Crystal	Symmetry	Theory	Result
BaS3	P-421m	r2SCAN meta-GGA	highest Γ-point phonon frequency without LO–TO splitting 468 1/cm; frequency of the most intense Raman mode in the 120–400 cm⁻¹ range 232 1/cm; dS/dΩ of the strongest Raman line within 120–400 cm⁻¹ 559.0 10⁻⁹ per cm and steradian; combined scattering efficiency of all Raman peaks from 120 to 400 cm⁻¹ (longitudinal optical phonons omitted) 1344.7 10⁻⁹ per cm and steradian; integrated intensity of the strongest Raman peak between 120 and 400 cm⁻¹ relative to the whole spectrum 18 %
Zr<sub>6</sub>N	R-3	r2SCAN meta-GGA	D<sub>calc</sub> 6.46 g cm⁻³; E<sub>hull</sub> (compound itself excluded from the hull) 4 meV/atom; cohesive energy per atom 6.15 eV per atom; density of states at the Fermi level 0.74 per eV per atom